Formula; System; Functional; Remark; Shortest Rh-C distance across the interface [Å]
coincidence interface of Rh(111) with two sheets of graphene; surface cell ratio 13:16, relative rotation 13.9°, residual graphene strain -1.6% / -1.6%; r2SCAN+rVV10; an idealized interface; 2.91